r2SCAN gives Fe2CoPd in Fm-3m a magnetic moment of 2.1 μB per atom.